{"formula": "tetragonal SrAgTeF", "sg": "P4/nmm, #129", "xc": "r²SCAN", "calculated minimum direct band gap [eV]": 1.86}
{"formula": "orthorhombic PbBi2O4Br2", "sg": "Ccce, #68", "xc": "HSE", "calculated minimum direct band gap [eV]": 1.91}
{"formula": "rhombohedral NH4GeBr3", "sg": "R3m, #160", "xc": "r2SCAN+D4", "formation energy per atom [eV/atom]": -0.57}
{"formula": "hexagonal ZrRhSn", "sg": "P-62m, #189", "xc": "r²SCAN", "mean atomic volume [Å3/atom]": 19.0}
{"formula": "tetragonal Fe4Co4Rh", "sg": "P4/mbm, #127", "xc": "r²SCAN", "density [g/cm3]": 8.75, "signed distance to the hull of all other phases (positive above) [meV/atom]": 19, "cohesive energy (E_coh) [eV/atom]": 4.96, "total DOS at the Fermi energy [per eV per atom]": 0.56}
{"formula": "orthorhombic Pb2LaF7", "sg": "Imm2, #44", "xc": "HSE", "calculated minimum direct band gap [eV]": 6.17, "density [g/cm3]": 7.36, "signed distance to the hull of all other phases (positive above) [meV/atom]": 56}
{"formula": "hexagonal CaIn2P2", "sg": "P63/mmc, #194", "xc": "HSEsol", "total magnetic moment per atom [Bohr magnetons per atom]": 0.00}
{"formula": "cubic Mg24Al5", "sg": "I-43m, #217", "xc": "GGA-PBEsol", "density [g/cm3]": 1.88, "total DOS at the Fermi energy [per eV per atom]": 0.53}
{"formula": "monoclinic Cu2Ni3O5", "sg": "C2/m, #12", "xc": "PBE+U", "total magnetic moment per atom [Bohr magnetons per atom]": 0.00}
{"formula": "hexagonal Sc13Fe2Sb3", "sg": "P-6, #174", "xc": "GGA-PBE", "maximum local magnetic moment [μ_B]": 0.62, "μ_0M [T]": 0.03, "magnitude of the spin polarization at the Fermi level [%]": 3, "energy of the lowest non-ferromagnetic order relative to the ferromagnetic state [meV per magnetic atom]": 1}
{"formula": "monoclinic AuVO4", "sg": "C2/c, #15", "xc": "r²SCAN", "formation energy per atom [eV/atom]": -1.50}
{"formula": "orthorhombic CsTe", "sg": "Immm, #71", "xc": "r²SCAN", "total magnetic moment per atom [Bohr magnetons per atom]": 0.00}